Calculated properties

PBEsol run on SiO2(101) (α-cristobalite, 4.9 single silanols/nm²), band of the bend of OH bonded to Si (mixed with the Si-O stretch of OH bonded to Si; motion of the slab's own bonds; one mode per cell) at the reacting site before the step B-O-H* + Hf(NMe2)4 → B-O-Hf(NMe2)3* + HNMe2 (earlier: BCl3 binds at O-H and loses Cl as HCl, then H2O replaces the grafted group's Cl with OH, releasing HCl (twice)), cell area 1.6 nm² (remark: not checked against measurements; rough, from few k-points) finished: infrared intensity per cell, sum of the two in-plane polarizations = 220 km/mol